DFT results

PBEsol ΔSCF on r2SCAN+rVV10 geometries predicts that a surface Hf atom (bonded to 6 O, and to N of the adsorbate; 3.2 Å below the adsorbate-free surface's top heavy atom) beside intact adsorbed SiMe2(NMe2)2 on HfO2 (amorphous, 6.7 surface OH per nm²) (coverage = 0.84/nm2) (remark: its lab check passed, but had no case like this; one small patch, and a learned potential made the glass; less sure for a transition metal in a compound) has a Hf 4f7/2 BE shift from the substrate signal of 0.23 eV.